Computed values

## BaBiRuO6 (space group P312)
r²SCAN results
in-plane (ab) hole effective mass: 18 mₑ

## Ca2AgSi3 (space group Fmmm)
r²SCAN results
B_0: 68 GPa

## Ca3La2Ge4 (space group P21/c)
r²SCAN results
average QTAIM charge of Ca: 1.33 e
average QTAIM charge of La: 1.43 e
average QTAIM charge of Ge: -1.71 e

## Y6RuCu5 (space group Cmmm)
r²SCAN results
450 nm reflectance: 41 %
550 nm reflectance: 44 %
633 nm reflectance: 47 %
650 nm reflectance: 48 %

## Rb3K2AuSb2 (space group R-3m)
r²SCAN+rVV10 results
closest Au–Sb contact distance: 2.65 angstrom
closest K–Sb contact distance: 3.55 angstrom
closest Rb–Au contact distance: 3.58 angstrom
closest Rb–K contact distance: 3.75 angstrom

## V2Rh3Ir3 (space group P-6m2)
r²SCAN results
volume-normalized absorption cross section of a small nanosphere in water (400–700 nm): 5.4 μm²/μm³
volume-normalized absorption cross section of a small nanosphere in water (700–1350 nm): 2.1 μm²/μm³

## Mn2Pt4Zn3 (space group C2/m)
r²SCAN results
log-log slope of magnetic moment versus volume: 0.41
bulk modulus of elasticity: 171 GPa

## UHCl6 (space group P-1)
r²SCAN+rVV10 results
energy above hull (E_hull): 14 meV atom⁻¹
cohesion energy: 3.65 eV per atom
volumetric mass density: 3.62 g cm⁻³
formation energy with SOC: -1.636 eV per atom

## YPdPt4Al2 (space group I4/mmm)
r²SCAN results
volume: 15.8 Å³/atom

## La2Cu5Ga3 (space group Ibam)
r²SCAN results
ΔH_f: -0.37 eV per atom

## Ta2O3(SO3)2 (space group P21/c)
r²SCAN shifted to the HSE06 gap results
refractive index for 589 nm light polarised parallel to the b-axis: 1.98
real part of the refractive index at 589 nm with the electric field 15° off the a axis: 2.00
refractive index (589 nm, 29° from c): 2.03

## U3Fe2Ge7 (space group Cmmm)
r²SCAN results
volumetric mass density: 9.96 g cm⁻³

## CdV2(P2O7)2 (space group P-1)
r²SCAN+U results
C24: -16.8 GPa
C25: -42.8 GPa
C26: -3.4 GPa
C34: -3.6 GPa
C35: -14.1 GPa
C36: 13.1 GPa

## Zn2Sn3O8 (space group C2/m)
HSE results
calculated band gap: 3.13 eV

## Pd2Pt7CuSb2 (space group Cmmm)
r²SCAN results
ε_1 at 633 nm: -6.5
ε″(633 nm): 27

## Ta2VMo (space group P4/mmm)
r²SCAN results
closest Ta–Mo contact distance: 2.77 angstrom
closest Ta–V contact distance: 2.78 angstrom